Calculated properties

ScZrS2 [R-3m]; r2SCAN+rVV10; net magnetic moment μ 0.0 μB/atom
orthorhombic scandium zirconium oxide (Sc2Zr2O7) [#38]; r²SCAN; net magnetic moment μ 0.0 μB/atom